First-principles data

AlMe3 adsorbed on AlN(0001), with NH2 on three in four of the top Al atoms and NH3 on the rest (coverage 1.00 per nm², intact) was studied in rev-vdW-DF2//r2SCAN+rVV10 (remark: not checked against measurements; the slab has an unscreened polarization field), where its adsorption energy (against half a free Al2Me6 molecule) equals -0.50 eV.
one HF molecule on free-standing monolayer 1H-WSe2 with two Se vacancies, one in each face and as close as they can be was studied in rev-vdW-DF2 on r2SCAN+rVV10 geometries (remark: r2SCAN+rVV10 missed its lab check on the few such cases measured; the molecule can also react with the sheet), where its adsorption energy (in its physisorption well, negative if bound) equals -0.310 eV.
Within rev-vdW-DF2//r2SCAN+rVV10, the reaction GaCl(g) → GaCl* (adsorption of a growth species) on adsorbate-free As-terminated Si(001) surface with 2×1 periodicity (2.36 nm² supercell) (remark: not checked against measurements) is found to have an adsorption energy (negative if bound) of -0.55 eV.
AlMe2Cl adsorbed on amorphous SiO2 with 4.1 F per nm² (coverage 0.69 per nm², intact) was studied in RPBE-D3//r2SCAN+rVV10 (remark: not checked against measurements; one small patch, and a learned potential made the glass; the surface is metastable, as it has a lower form; at best metastable, as a reacted form is lower in r2SCAN+rVV10), where its adsorption energy (against half a free [AlMe2Cl]2 molecule) equals 0.10 eV.
Within RPBE//r2SCAN+rVV10, the reaction GaCH3(g) → GaCH3* (adsorption of a growth species) on H-covered GaN(0001) (H on three top atoms in four, 1.05 nm² cell) (remark: not checked against measurements) is found to have an adsorption energy (negative if bound) of -1.57 eV.
Within HSE06-D3//r2SCAN+rVV10, AlCl3 on bare beta-Ga2O3(010) (molecularly adsorbed at 0.73 per nm²) (remark: not checked against measurements; the surface is metastable, as it has a lower form; at best metastable, as a reacted form is lower in r2SCAN+rVV10) is found to have an adsorption energy (against half a free Al2Cl6 molecule) of -3.02 eV.
The reaction GaCl(g) → GaCl* (adsorption of a growth species) on clean InP(110) (1.47 nm² cell) was studied in r2SCAN+rVV10 (remark: not checked against measurements), where its adsorption energy (negative if bound) equals -1.56 eV.
Within rev-vdW-DF2, monomeric trimethylaluminum on bare Ta(110) (molecularly adsorbed at 0.81 per nm²) (remark: the same calculation in r2SCAN+rVV10 missed its lab check; at best metastable, as a reacted form is lower in r2SCAN+rVV10) is found to have an adsorption energy (against half a free Al2Me6 molecule) of -1.29 eV.
Within rev-vdW-DF2 on r2SCAN+rVV10 geometries, one He atom on free-standing graphene with a divacancy whose 4 rim atoms are replaced by O (remark: r2SCAN+rVV10 missed its lab check on the few such cases measured) is found to have an adsorption energy (in its physisorption well, negative if bound) of -0.028 eV.
Within rev-vdW-DF2, B adsorbed on Al/Ni-terminated NiAl(110) (B coverage 1.4 atoms/nm², lowest-energy site) (remark: this method missed its lab check on pure metals) is found to have an adsorption energy (B taken from gaseous BH3 minus 3/2 H2, negative if exothermic) of -0.35 eV.
Within r2SCAN+rVV10, the reaction GaCH3(g) → GaCH3* (adsorption of a growth species) on H-covered InN(0001)-(2×2) surface with N adatoms (1.30 nm² supercell) (remark: not checked against measurements; a bond of the slab itself opens) is found to have an adsorption energy (negative if bound) of -2.64 eV.
Within RPBE-D3(0) on r2SCAN+rVV10 geometries, one HF molecule on free-standing graphene with a divacancy (remark: r2SCAN+rVV10 missed its lab check on the few such cases measured; the molecule can also react with the sheet) is found to have an adsorption energy (in its physisorption well, negative if bound) of -0.174 eV.